LaZnSbO [P4/nmm]
functional: HSE06 hybrid DFT
theoretical direct gap E_g^dir: 0.61 eV
density ρ: 6.61 g/cm^3
energy relative to competing phases: -87 meV atom⁻¹

Ti3Fe3CoAl intermetallic [R3m]
functional: HSE06 hybrid DFT
theoretical direct gap E_g^dir: 0.64 eV

cesium barium iodide (Cs2Ba3I8) [C2]
functional: HSE06 hybrid DFT
theoretical direct gap E_g^dir: 4.63 eV

ordered Na0.5Li0.5CaF3 [Cmc21]
functional: HSE06 hybrid DFT
theoretical direct gap E_g^dir: 8.74 eV

PON [Cc]
functional: HSE06 hybrid DFT
theoretical direct gap E_g^dir: 7.22 eV
density ρ: 2.64 g/cm^3
energy relative to competing phases: -53 meV atom⁻¹

alpha-NaNH2 [Fddd]
functional: HSE06 hybrid DFT
theoretical direct gap E_g^dir: 3.32 eV

tetragonal CsN3 [I4/mcm]
functional: HSE06 hybrid DFT
theoretical direct gap E_g^dir: 5.49 eV

Y3O4Br [Cmcm]
functional: HSE06 hybrid DFT
theoretical direct gap E_g^dir: 5.82 eV
density ρ: 4.95 g/cm^3
energy relative to competing phases: 0 meV atom⁻¹